Hf3 S8 Ti1, 2D form, -1.5% equibiaxial in-plane strain
functional: HSE06
electron affinity χ: 5.31 eV